First-principles data

Calculations on an O atom (bonded to 1 In, 1 Ga and 1 Zn at 1.84 to 2.13 Å) (the lower in coupling of 2 such) in a-InGaZnO₄ (undefected host, quenched structure no. 5) with HSE06 on r²SCAN geometries (remark: such values missed their lab check; a learned potential made the glass) yield a quadrupole coupling C_Q of ¹⁷O of 3.85 MHz.